Computed values

Calculations on a Hf atom (in C2H6HfN; bonded to N, and to 4 O of the surface) of the adsorbed product of the step O-H* + (O)2Hf(NMe2)2* → (O)3Hf(NMe2)* + HNMe2 (earlier: Hf(NMe2)4 binds at O-H and loses NMe2 as HNMe2, then the grafted group loses NMe2 as HNMe2 to another O-H) on surface-hydroxylated m-HfO2(-111) (2.3 OH_t and 2.3 OH_br per nm²) (areal coverage of 0.76 per square nanometer) with r2SCAN ΔSCF on r2SCAN+rVV10 geometries (remark: its lab check passed, but had no case like this; its calibration, in a metal, may not carry over; the product may have lower forms; less sure for a transition metal in a compound) yield a Hf 4f7/2 binding energy (referenced to the vacuum level of the adsorbate-free surface, calibrated to one measured line) of 20.22 eV.
Calculations on a Hf atom (in C7H13HfN2; bonded to 2 N and 5 C, and to O of the surface) of the adsorbed product of the step O-Hf(C5H5)(NMe2)2* + NH3 → O-Hf(C5H5)(NH2)(NMe2)* + HNMe2 (earlier: HfCp(NMe2)3 binds at O-H and loses NMe2 as HNMe2) on α-cristobalite SiO2(101) surface with 4.9 single silanol groups per nm² (areal coverage of 0.61 per square nanometer) with r2SCAN ΔSCF on r2SCAN+rVV10 geometries (remark: its lab check passed, but had no case like this; its calibration, in a metal, may not carry over; the product may have lower forms; less sure for a transition metal in a compound) yield a Hf 4f7/2 binding energy (referenced to the vacuum level of the adsorbate-free surface, calibrated to one measured line) of 21.72 eV.
Calculations on a Hf atom (in C3H12HfN3; bonded to 3 N, and to 2 N of the surface) of the adsorbed product of the step N-Hf(NH2)(NEtMe)2* + NH3 → N-Hf(NH2)2(NEtMe)* + HNEtMe (earlier: Hf(NEtMe)4 binds at N-H and loses NEtMe as HNEtMe, then NH3 replaces the grafted group's NEtMe with NH2, releasing HNEtMe) on β-Si3N4(0001) (6.0 NH2/nm², 6.0 NH/nm²) (areal coverage of 0.67 per square nanometer) with r2SCAN ΔSCF on r2SCAN+rVV10 geometries (remark: its lab check passed, but had no case like this; its calibration, in a metal, may not carry over; the product may have lower forms; less sure for a transition metal in a compound) yield a Hf 4f7/2 binding energy (referenced to the vacuum level of the adsorbate-free surface, calibrated to one measured line) of 19.39 eV.